First-principles data

transition-state theory on HSE06-D3(BJ)//r2SCAN+rVV10 predicts that the ligand transfer F* + SiCl4 → Cl* + SiFCl3, which hands Cl to a top La atom (originally bonded to 9 F; already with 2 Cl in place of as many F) on LaF<sub>3</sub>(0001) slab (1.33 nm² slab cell) (remark: r2SCAN+rVV10 missed its lab check on barriers; a higher saddle may lie on the way; other bonds change too) has a log10 of the reaction rate per free site (s⁻¹) from the gas at 1 Torr and 150 °C of 1.9, a log10 of the reaction rate per free site (s⁻¹) from the gas at 1 Torr and 250 °C of 1.8, a log10 of the reaction rate per free site (s⁻¹) from the gas at 1 Torr and 350 °C of 1.7, a log10 of the kinetic constant in s⁻¹ for the adsorbed molecule passing over the barrier at 150 °C of 4.8, a log10 of the kinetic constant in s⁻¹ for the adsorbed molecule passing over the barrier at 250 °C of 6.1 and a log10 of the kinetic constant in s⁻¹ for the adsorbed molecule passing over the barrier at 350 °C of 7.1.